formula  case  functional  remark  result
gas-phase reaction SiH2(NEt2)2 → SiH2(NHEt)(NEt2) + C2H4  -  ωB97M-V//PBE0-D3(BJ)  not checked against measurements  reaction enthalpy change, ΔH_rxn (298 K) 74.3 kJ/mol; Gibbs free energy of reaction at 298 K and 1 bar 25 kJ/mol; Gibbs free energy of reaction at 500 K and 1 bar -11 kJ/mol; Gibbs free energy of reaction at 700 K and 1 bar -46 kJ/mol
gas-phase reaction AlH2(CH3O) → AlH3 + HCHO  -  r²SCAN+rVV10//PBE0-D3(BJ)  the same calculation in ωB97M-V missed its lab check  molar enthalpy of reaction at 298 K 235.1 kJ/mol
the gas-phase reaction AlH2(CH3) → Al(CH3) + H2  -  ωB97M-V//PBE0-D3(BJ)  this method missed its lab check  molar enthalpy of reaction at 298 K 113.1 kJ/mol
the gas-phase reaction Cu(iPr-amd) → Cu(CH3) + CH3CH(CH3)NC(CH3)NCHCH3  iPr-amd: N,N'-diisopropylacetamidinate  optB88-vdW//PBE0-D3(BJ)  not checked against measurements  molar enthalpy of reaction at 298 K 103.2 kJ/mol